Simulation summary

H interstitial in amorphous In-Si-Zn-O (In:Si:Zn = 3:1:2), mean over samples, Fermi level at the conduction band minimum, against ½H2 | DD-PBE0 (remark: a learned potential made the glass; not checked against measurements) | formation energy at the most stable site (charge +1) -0.58 eV | formation energy at the most stable site (charge -1, counting only the hydride at -1) 0.02 eV
amorphous SnO₂ containing an H_i defect, 156-atom sample no. 3, Fermi level at the conduction band minimum, against ½H2 | HISS (remark: a learned potential made the glass; not checked against measurements; includes a lasting rearrangement of the glass) | formation energy at the most stable site (charge -1, as a hydroxyl beside two trapped electrons) 0.09 eV
oxygen vacancy (V_O) in a-In₂O₃, 180-atom sample no. 2, Fermi level at the conduction band minimum, against ½O2 | HSE06 (relaxed in HSE06) (remark: a learned potential made the glass; not checked against measurements) | formation energy at the most stable site (charge +2) 0.73 eV
interstitial H in amorphous Sn-Zn-O with an Sn/Zn atomic ratio of 1/2, 154-atom sample no. 4, Fermi level at the conduction band minimum, against ½H2 | r²SCAN (remark: a learned potential made the glass; not checked against measurements; includes a lasting rearrangement of the glass) | formation energy at the most stable site (charge -1, as a hydroxyl beside two trapped electrons) 0.49 eV
interstitial H in amorphous In-Ge-O with an In/Ge atomic ratio of 5/1, 155-atom sample no. 2, Fermi level at the conduction band minimum, against ½H2 | DD-PBE0 (remark: a learned potential made the glass; not checked against measurements; corrected for the glass's own relaxation) | formation energy at the most stable site (charge +1) -1.54 eV
interstitial H in amorphous Sn-Zn oxide (Sn:Zn = 1:1), 155-atom sample no. 6, Fermi level at the conduction band minimum, against ½H2 | HISS (remark: a learned potential made the glass; not checked against measurements) | formation energy at the most stable site (charge +1) -0.88 eV | formation energy at the most stable site (charge -1, counting only the hydride at -1) 0.48 eV
H interstitial in amorphous In-Ga-Zn-O (In:Ga:Zn = 1:3:2), 168-atom sample no. 6, Fermi level at the conduction band minimum, against ½H2 | HISS (remark: a learned potential made the glass; not checked against measurements) | formation energy at the most stable site (charge -1, counting only the hydride at -1) 0.18 eV
interstitial H in amorphous In-Zn-O with an In/Zn atomic ratio of 2/1, 168-atom sample no. 6, Fermi level at the conduction band minimum, against ½H2 | HISS (remark: a learned potential made the glass; not checked against measurements) | formation energy at the most stable site (charge +1) -1.02 eV